Formula & System & Functional & Remark & Result \\
\hline
near-interfacial V_O defect with one F atom added, a-SiO2 on a-InGaZnO4 & 1.6 Å deep in a-SiO2, measured from interface 1 & HISS & one site in one model; shallow levels aren't counted; includes a wider rearrangement of the stack & charge state stable throughout the band gap of amorphous InGaZnO4 1 e \\
O at the coincidence interface of Rh(111) with N-terminated WC-type TaN(0001) & one solute atom per 1.00 nm², matched at 16:13 surface cells, rotated by 13.9°, TaN strained by 1.5% and 1.5% & RPBE & not checked against measurements; an idealized interface, with no sites tried inside the TaN & solute trapping energy at the most stable trap site relative to an interstitial site in bulk Rh, negative if trapped -1.41 eV \\
an antiparallel bilayer of HfS2 on H-MoTe2 midway between AbA BaC and AbA CbA stacking & sites lettered from the bottom, anions in capitals, strained to a common lattice & HSE06-D3(BJ) on r²SCAN+rVV10 geometries & not checked against measurements; sensitive to the layer spacing, which this method didn't relax & total energy relative to the AbA BaC configuration 17.34 meV per unit cell \\
molybdenum disulfide & Mo recoil, 2H polytype, bonded to 6 S, 150-atom cell at 0 K, at r2SCAN+rVV10's lattice, kicked about 3° off the line of one of its bonds, towards that neighbour, 3° from pointing at a bonded neighbour, 130° from the c axis, on a line that passes 0.1 Å from the S atom 2.4 Å ahead & r²SCAN molecular dynamics & - & largest single-atom E_kin excluding the struck atom, following a recoil of 6.91 eV 2.6 eV; largest single-atom E_kin excluding the struck atom, following a recoil of 9.95 eV 4.0 eV; largest single-atom E_kin excluding the struck atom, following a recoil of 11.9 eV 5.1 eV; largest single-atom E_kin excluding the struck atom, following a recoil of 14.3 eV 6.4 eV; largest single-atom E_kin excluding the struck atom, following a recoil of 15.7 eV 7.2 eV; largest single-atom E_kin excluding the struck atom, following a recoil of 17.2 eV 8.1 eV \\